First-principles data

Task: estimate the PBE result for the Si_P defect (site 2 of 2) in As1 Ga8 P7 (F-43m) (7.14% Si).
Answer: lattice constant a 11.09 Å, mean distance from the doped site to its 4 nearest neighbours 2.404 Å and change in volume per atom 0.513 %

Task: estimate the PBE result for C40 NbSi2 (P6222).
Answer: lattice constant a 4.812 Å and lattice constant c 6.612 Å
Experiment gives it a = 4.785, c = 6.576 Å (CrSi2 type (C40), X-ray diffraction).